Simulation summary

At the r2SCAN level, an H atom (neighbours Zn at 1.63 Å (which has 3 O), In at 2.09 Å (5 O), In at 2.44 Å (5 O); nearest O at 2.63 and 2.75 Å) at an O vacancy holding one H (charge +1; as H on metal; the missing O was bonded to 3 In and 1 Zn; nearest metals Zn at 1.8 Å, In at 2.2 Å, In at 2.3 Å, In at 2.5 Å and Zn at 3.0 Å) in amorphous InGaZnO4 (remark: such values missed their lab check, which had only other elements; a learned potential made the glass) shows a quadrupole coupling C_Q of ²H of 0.053 MHz and a field-gradient asymmetry η of 0.43.

According to r2SCAN, an H atom (of a hydroxyl; nearest O at 0.978 and 1.82 Å; its O has Zn at 2.00 Å (which has 4 O), In at 2.10 Å (5 O), Zn at 2.47 Å (4 O)) at interstitial H (charge -1; as a hydroxyl; nearest metals In at 2.4 Å, In at 2.5 Å, Ga at 2.6 Å, Zn at 2.7 Å and Zn at 2.8 Å) in amorphous 3:1:2 indium-gallium-zinc oxide (remark: such values missed their lab check, which had only other elements; a learned potential made the glass; metals trap two of the electrons, and in HSE06 such forms are almost never as stable as charge +1) has a quadrupole coupling C_Q of ²H of 0.248 MHz and a field-gradient asymmetry η of 0.14.